Pd9Ca2Ba (R-3m, No. 166) was studied in r2SCAN meta-GGA, where its incompressibility equals 109 GPa.
Within r²SCAN+rVV10, C2H3KN4O4 (P21/c, No. 14) is found to have an incompressibility of 24 GPa.
PdYSr2O6 (P21/c, No. 14) was studied in r2SCAN meta-GGA, where its incompressibility equals 143 GPa.
Ni7Zn6Ge2 (Fd-3m) was studied in r2SCAN meta-GGA, where its incompressibility equals 159 GPa.
SnHgCuAgS4 (I-4, No. 82) was studied in r2SCAN meta-GGA, where its incompressibility equals 64 GPa.
Co3MgP8O24 (C2, No. 5) was studied in r²SCAN+U, where its incompressibility equals 70 GPa.
Within r²SCAN+U, MnBO3 (P-1, No. 2) is found to have an incompressibility of 164 GPa.
Within r2SCAN meta-GGA, Sn3RuCo2Sc3 (P-62m, No. 189) is found to have an incompressibility of 107 GPa.
Within r²SCAN+rVV10, HfBaSeS2 (P4/mmm, No. 123) is found to have an incompressibility of 79 GPa.
Sc4Mg3 (I4/mmm) was studied in r2SCAN meta-GGA, where its incompressibility equals 50 GPa.
NiCoSc3 (Pmmn, No. 59) was studied in r2SCAN meta-GGA, where its incompressibility equals 91 GPa.
Fe2Ba2O5 (Imma, No. 74) was studied in r²SCAN+U, where its incompressibility equals 113 GPa.
Within r2SCAN meta-GGA, RhPt (P4/mmm) is found to have an incompressibility of 279 GPa.
SnRh5Ca2B2 (P4/mbm, No. 127) was studied in r2SCAN meta-GGA, where its incompressibility equals 164 GPa.
Pd9Zr2Sb (P4/mmm, No. 123) was studied in r2SCAN meta-GGA, where its incompressibility equals 175 GPa.
Within r2SCAN meta-GGA, BaAs2O6 (C2/c, No. 15) is found to have an incompressibility of 69 GPa.
Within r2SCAN meta-GGA, SrSnO3 (Imma) is found to have an incompressibility of 162 GPa.
Gd2Cl3 (C2/m, No. 12) was studied in r²SCAN+rVV10, where its incompressibility equals 33 GPa.
Within r2SCAN meta-GGA, Nb10Ge6S (P-31m, No. 162) is found to have an incompressibility of 191 GPa.
Within r2SCAN meta-GGA, Cu2VO3(PO4) (Cm) is found to have an incompressibility of 68 GPa.
Within r²SCAN+U, BaMn6O12 (C2/m) is found to have an incompressibility of 142 GPa.
Hf2Ti3Sb2 (C2/m) was studied in r2SCAN meta-GGA, where its incompressibility equals 108 GPa.
ordered Ba0.125Sr0.125Ca0.75 (P-6m2, No. 187) was studied in r2SCAN meta-GGA, where its incompressibility equals 15 GPa.
BaSr2Al (P4mm) was studied in r2SCAN meta-GGA, where its incompressibility equals 16 GPa.